Computed values

Crystal & Space group & System & Theory & Remark & Result & measured \\
\hline
orthorhombic Al6CuNi2Pt3 & Cmmm & - & LDA & - & D(E) averaged from about 0.4 eV below to about 0.4 eV above E_F 0.345 states/eV per atom & - \\
cubic Sn3Np & Pm-3m & (001) biaxial strain, ε = +4.5% & PBEsol+SOC & - & D(E) averaged from about 0.4 eV below to about 0.4 eV above E_F 1.511 states/eV per atom; maximum site-projected spin moment 3.299 Bohr magnetons; maximum magnitude of the site-projected orbital moment 2.939 Bohr magnetons & unstrained Sn3Np (Pm-3m): ordered moment 0.28 μB (for Np) \\
orthorhombic BiAu2In & Pmma & - & r²SCAN & - & D(E) averaged from about 0.4 eV below to about 0.4 eV above E_F 0.377 states/eV per atom; energy relative to the ordered Pmmn structure 27.43 meV atom⁻¹ & - \\
trigonal CdGeTeO6 & P-31m & - & rev-vdW-DF2 & - & D(E) averaged from about 0.4 eV below to about 0.4 eV above E_F 0.573 states/eV per atom & - \\
monoclinic W3CrV8 & C2/m & - & LDA & - & D(E) averaged from about 0.4 eV below to about 0.4 eV above E_F 1.166 states/eV per atom & - \\
tetragonal Ag3ZnTi4Zr4 & I4mm & - & r2SCAN+SOC & - & D(E) averaged from about 0.4 eV below to about 0.4 eV above E_F 0.821 states/eV per atom & - \\
tetragonal CuLaSb2O7Cl & P4/mmm & 3 GPa & r²SCAN & doubtful: the average over energy may be far from the value at the Fermi level itself, and can even change the other way & D(E) averaged from about 0.4 eV below to about 0.4 eV above E_F 0.094 states/eV per atom & - \\
tetragonal Ni8AuCoV2 & P-4m2 & - & r²SCAN & doubtful & D(E) averaged from about 0.4 eV below to about 0.4 eV above E_F 0.942 states/eV per atom; spin polarization ratio near the Fermi energy -37.29 %; maximum site-projected spin moment 1.914 Bohr magnetons & - \\